DFT (r2SCAN) gives Zn_{Pd} (q = 0) (site 2 of 4) in Ta2Pd9Zn (P4/mmm) (24-atom supercell) a density of states within about 0.4 eV of the Fermi level of 0.526 states/eV per atom.
DFT (LDA) predicts that Li2Ba2PSb (P-6m2) (remark: doubtful) has a mean electron effective mass of 0.37 electron masses.
DD-RSH-CAM gives glaserite-type Cs3NaMo2O8 a calculated widest gap near the Fermi level of 8.341 eV and a calculated gap between filled and empty levels of 8.341 eV.
HISS+SOC gives the (11-20) surface of Na2SrO2 (P-3m1) (9.4 Å film) (remark: doubtful: it includes the strain energy of another functional's geometry) a surface energy of 0.95 J/m².
DFT (r2SCAN) gives Ti4Ta2MoWAl16 (Pm) (remark: doubtful: the cells may differ in a second way, such as a distortion that only some of them made, so their differences needn't come from the stated change) a density of states within about 0.4 eV of the Fermi level of 0.475 states/eV per atom and an energy of mixing from Ti2TaMoAl8 and Ti2TaWAl8 in the Amm2 structure of -1.161 meV/atom.
hybrid DFT (HSE06) predicts that the (110) Co2PtPd surface (P4/mmm) (film thickness 5.6 Å) has a calculated band gap of 0.00 eV.
DFT (PBEsol) predicts that V_{Zn} (q = 0) (site 1 of 2) in Cs2Zn3S4 (Ibam) (36-atom supercell) has a net spin moment of the cell of 1.998 μB and a largest spin moment on one atom of 0.249 μB.
hybrid DFT (HSE06) gives Sb_{As} (site 1 of 2) in Sc8GeAs5 (I-4) (1 in every 10 substituted) a substitution energy of 0.95 eV.
hybrid DFT (HSE06) predicts that the (001) LiInSi2O6 clinopyroxene surface (film thickness 10.1 Å) has a calculated band gap of 3.46 eV.
DFT (PBEsol) gives ZrHgS2 (C2/c) a formation energy of -1.13 eV per atom.
DFT (r2SCAN) gives the (100) LiSrBi surface (P4/nmm) (film thickness 7.2 Å) an ionization potential of 3.17 eV.
DFT (r2SCAN) gives the (110) surface of BiNbO4 (Cmc21) (3.8 Å film) a surface energy of 0.42 J/m².
SOGGA predicts that the (001) Zr8Bi surface (I4/mmm) (film thickness 6.3 Å) has a work function of 3.59 eV.
DFT (r2SCAN) gives the (110) surface of MoCoGa (F-43m) (11.8 Å film) a work function of 4.47 eV.
r2SCAN+SOC gives Mg2ZnGa9 (P4/mmm) a density of states within about 0.4 eV of the Fermi level of 0.330 states/eV per atom.
optB88-vdW predicts that a freestanding sheet of Hf2SnS6 (P-31m) (1 monolayer) (remark: doubtful: it includes the strain energy of another functional's geometry) has a formation energy of -1.25 eV per atom.
DFT (r2SCAN) predicts that Ra_{Rb} in α-RbN3 (I4/mcm) (1 in every 8 substituted) (remark: doubtful) has a net spin moment of the cell of 0.179 μB and a largest spin moment on one atom of 0.010 μB.
DFT (r2SCAN) gives the (11-20) Ta2MoCrN4 surface (P-6m2) (film thickness 4.2 Å) a calculated band gap of 0.00 eV.
hybrid DFT (HSE06) gives a neutral Al vacancy (next to 6 Al and 6 Nb) in Nb3WAl2C2 (P3m1) (32-atom cell, from the pure elements) (remark: doubtful: it includes the strain energy of another functional's geometry) a formation energy of 3.44 eV.
TASK gives MnCuFe8Pd4Ni2 (I4/mmm) a calculated band gap of 0.00 eV.
DFT (LDA) gives the (0001) hexagonal NbSi2 surface (film thickness 11.0 Å) a work function of 4.32 eV. As measured, NbSi2 (P6222) has a work function of 4.34 eV.
PET-OMat-S (machine-learned potential) gives B substituting for C in Cs2MnFeC6N6 (I4/mmm) (1 in 12) a substitution energy of 0.46 eV.
DFT (PBEsol) predicts that Ir2CoPtGe4Si4 (P2/m) has a volume of 15.7 Å³ per atom.
rSCAN gives Mn2CuCoSe4 (P-42m) a density of states within about 0.4 eV of the Fermi level of 0.477 states/eV per atom, a spin polarisation near the Fermi level of 68.90 % and a largest spin moment on one atom of 4.093 μB.
PET-OMat-S (machine-learned potential) predicts that La3FeGa3Ge2 (P-62m) has a formation energy of -0.59 eV per atom.
hybrid DFT (HSE06) predicts that Fe_{i} (q = 0) in Ba3Fe3Si2TaO14 (P321) (46-atom supercell) (remark: not the ground state; doubtful: the result may owe much to the strain of another method's geometry) has a calculated widest gap near the Fermi level of 1.201 eV and a calculated gap between filled and empty levels of 1.201 eV.
DFT (r2SCAN) predicts that Zr2Ru3NiSiGe2 (Pm) has a density of states within about 0.4 eV of the Fermi level of 0.597 states/eV per atom, a shear modulus (Hill average) of 59.32 GPa, a Young's modulus (Hill average) of 160.7 GPa, a Poisson's ratio (Hill average) of 0.355, a longitudinal speed of sound in a polycrystal of 5.533 km/s and a transverse speed of sound in a polycrystal of 2.626 km/s.
PET-OMat-S (machine-learned potential) predicts that Ti3Rh6Fe2Co (C2/m) has a transverse speed of sound in a polycrystal of 3.005 km/s and an elastic Debye temperature of 415.8 K.
r2SCAN+rVV10 predicts that V_{O} (q = 0) (site 4 of 5) in Ba2OsHO6 (Cm) (30-atom simulation cell, with respect to the elemental phases) (remark: not the ground state) has a formation energy of 3.34 eV.
PBEsol+DMFT predicts that the (10-10) K2NbCl6 surface (P-3m1) (film thickness 11.9 Å) has a largest lasting moment of a d shell in the paramagnet of 0.919 μB and a largest instantaneous moment of a d shell of 1.593 μB.
OFR2 gives the (010) ZrRhGe surface (Pnma) (film thickness 8.0 Å) a work function of 4.26 eV.
DFT (LDA) gives the (100) LiCdPSe4 surface (I-4) (film thickness 12.4 Å) an electron affinity of 3.93 eV.